single Rh adatom on a pseudomorphic Ir monolayer on Rh(111) by transition-state theory on PBEsol (remark: not checked against measurements; the added element's arrangement is assumed) → rate per path of hopping in the easiest direction (25 °C) 2.3e+08 s⁻¹, rate per path of hopping in the easiest direction (100 °C) 1.5e+09 s⁻¹, rate per path of hopping in the easiest direction (250 °C) 1.2e+10 s⁻¹, rate per path of hopping in the easiest direction (400 °C) 3.9e+10 s⁻¹
one Zn atom on free-standing pristine monolayer 1T-HfS2, where it lands by r²SCAN+rVV10 (remark: this method missed its lab check) → distance from the sheet's mid-plane 3.93 Å